When Ga$_{4}$Sb$_{4}$P$_{5}$As$_{3}$ (Pmm2) (in the unit cell of Ga$_{4}$Al$_{4}$P$_{5}$As$_{3}$) is calculated with r2SCAN, the mean nearest-neighbor separation is 2.397 Å and the ⟨d$_{NN}$⟩ (Sb site, 4-fold coordination) is 2.614 Å.

When Pb$_{7}$S$_{3}$SeTe$_{3}$ (R3m) (-4.5% (10$\bar{1}$0) biaxial strain, out-of-plane dimension fixed) is calculated with r2SCAN, the mean nearest-neighbor separation is 2.979 Å, the shortest S–X distance (X in the first shell) is 2.884 Å and the largest S–ligand distance in the first coordination shell is 2.999 Å.

We ran PBEsol on CoFe$_{3}$Ni$_{4}$ (P4/mmm) (sheared by +4.5% between the [100] and [001] axes) and found that its mean nearest-neighbor separation is 2.434 Å, its shortest Fe–X distance (X in the first shell) is 2.440 Å and its largest Fe–ligand distance in the first coordination shell is 2.544 Å.

We ran PBEsol on lanthanum aluminate (Imma) (in the unit cell of LaVO$_{3}$) and found that its mean nearest-neighbor separation is 2.049 Å and its ⟨d$_{NN}$⟩ (Al site, 6-fold coordination) is 1.945 Å.

We ran PBEsol on Ba$_{6}$Re$_{2}$N$_{6}$O (R$\bar{3}$) (+1.6% (0001) biaxial strain, out-of-plane dimension fixed) and found that its mean nearest-neighbor separation is 2.233 Å, its shortest N–X distance (X in the first shell) is 1.813 Å and its largest N–ligand distance in the first coordination shell is 1.813 Å.

We ran HSE06 on K2NiH4 (I4/mmm) (+1.5% shear strain between [001] and [100]) and found that its mean nearest-neighbor separation is 1.890 Å, its shortest Ni–X distance (X in the first shell) is 1.534 Å and its largest Ni–ligand distance in the first coordination shell is 1.534 Å.

When CuCo3Al2 (P4/mmm) (on the lattice of TiCo3Al2) is calculated with PBEsol, the mean nearest-neighbor separation is 2.475 Å and the ⟨d$_{NN}$⟩ (Cu site, 8-fold coordination) is 2.466 Å.

We ran HSE06 on Mg$_{3}$SnSi$_{2}$O$_{8}$ (C2/m) (+2% (100) biaxial strain, out-of-plane dimension fixed) and found that its mean nearest-neighbor separation is 1.791 Å, its shortest O–X distance (X in the first shell) is 1.634 Å and its largest O–ligand distance in the first coordination shell is 1.668 Å.